formula & symmetry & system & theory & remark & theoretical band gap by G0W0 [eV] & measured \\
\hline
Al2(CO3)3 & P63/m & - & G0W0@r²SCAN & - & 9.64 & - \\
Be$_2$SnSiAs$_4$ & I-4, #82 & - & G0W0@r²SCAN & - & 1.52 & - \\
cesium hydride & Pm-3m, #221 & - & G0W0@r²SCAN & - & 4.90 & CsH (Fm-3m): band gap = 4.4 eV (at zero pressure) \\
BaY2O4 & Pmmn & - & G0W0@r²SCAN & - & 5.69 & - \\
BiMgTaO$_6$ & P4$_2$nm, #102 & - & G0W0@r²SCAN & - & 2.89 & - \\
Na$_2$Ba$_4$O$_5$ & P-3m1, #164 & - & G0W0@r²SCAN & - & 4.24 & - \\
CrTa$_2$Re$_2$O$_{15}$ & P-1, #2 & - & G0W0@r²SCAN & - & 2.57 & - \\
FrRaSiPN$_4$ & Cmc2$_1$, #36 & - & G0W0@r²SCAN & - & 3.86 & - \\
ZrTiMoO7 & P21/c & - & G0W0@r²SCAN & - & 4.28 & - \\
SiC & Pbam & against: water & G0W0@r²SCAN & - & 3.59 & SiC (3C): band gap = 2.3 eV (indirect; same value listed for 0 K and room temperature) \\
V$_2$Mo$_2$O$_{11}$ & C2, #5 & - & G0W0@r²SCAN & - & 2.52 & - \\
LiPrO$_2$ & P2$_1$/c, #14 & against: Si & G0W0@r²SCAN & 4f levels left out & 5.70 & - \\